ScGe2SbTe5 [#156], uniaxially strained by +1.6% along [1-100]
functional: hybrid DFT (HSE06)
computed direct gap Eg,dir: 0.622 eV

CoSb2 (cobalt diantimonide) [#205]
functional: PET-OMat-S (machine-learned potential)
V/N: 20.3 Å³/atom